{"compound": "hexagonal molybdenum monophosphide", "space_group": "P-6m2", "system": "Fe impurity, element-rich limits at μi = μi(pure element) or where a vacancy formation energy reaches zero, other compounds neglected", "method": "PBEsol on r²SCAN geometries", "remark": "the same calculation in r2SCAN missed its lab check; this route is in doubt", "equilibrium Ea for P-vacancy-assisted diffusion from the ground-state site, Mo-rich [eV]": 4.18, "activation energy for P-vacancy-mediated diffusion at equilibrium under P-rich conditions, referenced to the most stable site [eV]": 8.75}